* PtBr2 [Pa-3]: DFT (LDA) (remark: doubtful: the cell is unstable against strain in DFT) bulk modulus B_0 103 GPa
* SrNbNO2 [P4/mmm]: DFT-PBEsol bulk modulus B_0 196 GPa
* NpF3 [P63/mmc]: SevenNet-0 (machine-learned potential) bulk modulus B_0 114 GPa
* HgCd2S2Se [P3m1]: MACE-MPA-0 (machine-learned potential) bulk modulus B_0 46 GPa
* CdHgSSe [R3m]: Stillinger-Weber (force field) bulk modulus B_0 59 GPa
* L21 MnFe2Si: MACE-MPA-0 (machine-learned potential) bulk modulus B_0 190 GPa
* CsCuSe [P63/mmc]: DFT-PBEsol bulk modulus B_0 39 GPa
* K2CdPb [Cmcm]: DFT-PBEsol bulk modulus B_0 14 GPa
* Sc2CuGa3 [P3m1]: DFT-HSE06 bulk modulus B_0 91 GPa
* Sn3Zn3SeTe5 [P2/m]: PET-OMAD-S (machine-learned potential) bulk modulus B_0 51 GPa
* BaSrSbBr [R3m], at the lattice parameters of BaSrSbI: DFT-r2SCAN bulk modulus B_0 16 GPa
* CrH3 [Pm-3m]: DFT-PBEsol bulk modulus B_0 161 GPa
* Ti2SiBiTe2 [P-4m2]: BEEF-vdW bulk modulus B_0 76 GPa
* Fe13Co2 [C2/m]: EAM (force field) bulk modulus B_0 175 GPa
* Bi4STe5 [Cm]: MACE-MPA-0+D3(BJ) (machine-learned potential) bulk modulus B_0 37 GPa
* Pt4Cu3Al [I4/mmm]: DFT-r2SCAN bulk modulus B_0 214 GPa